We ran TASK on near-interface Si dangling bond (N3 backbonds) + NH2, Si3N4 on polar GaN (1.0 Å into the amorphous Si3N4 from interface 2, the N face, (000-1), of GaN against Si3N4) (remark: one site in one model; shallow levels aren't counted; a lower structure may be missing; the carrier is trapped on other atoms nearby) and found that its most stable defect charge state with the Fermi energy at the valence-band maximum of GaN is 1 e and its equilibrium charge state with EF at the conduction band edge of GaN is 0.00 e.